DFT results

Formula & Symmetry & System & Method & Density of states within about 0.2 eV of the Fermi level [states/eV per atom] \\
\hline
orthorhombic TiCo6Al5 (010) & Cmmm, no. 65 & thickness t = 6.0 Å & LDA & 0.891 \\